crystal  case  method  remark  result
Y monomer on bare RuAl(110)  -  r²SCAN+rVV10  this method missed its lab check on metal adatoms; the program warned about an electronic state; the slab's magnetism may be an artefact  adsorption energy from the free atom (negative if bound) -5.827 eV
aminated monoclinic HfO2(001), with 3.8 bridging NH2 and 3.8 bridging OH per nm²  band of the symmetric N-H stretch of weakly hydrogen-bonded NH2 bonded to two Hf (one mode per cell) at the reacting site after the step N-H* + MoO2Cl2 → N-MoO2Cl* + HCl, 1.1 nm² cell  rev-vdW-DF2  the product may have lower forms  mean length of the stretching bonds 1.026 Å